## a free-standing (010) film of 6 cation layers cut from polar orthorhombic (Pca21) HfO2, polar axis c, with 2 NH3 taken up on each face per 26 Å² cell
r2SCAN+rVV10 results
remark: not checked against measurements
mean metal–ligand bond length of surface NH$_2$ species attached to 1 metal centre: 2.15 Å
mean net Bader charge of NH$_2$ attached to 1 cation at the surface: -0.62 e
mean metal–ligand bond length of surface NH$_3$ species attached to 1 metal centre: 2.32 Å
mean net Bader charge of NH$_3$ attached to 1 cation at the surface: 0.05 e
mean surface M–(μ_2-O) bond distance: 2.03 Å
average net atomic charge (Bader) of surface oxygen with 2 cation neighbors: -1.28 e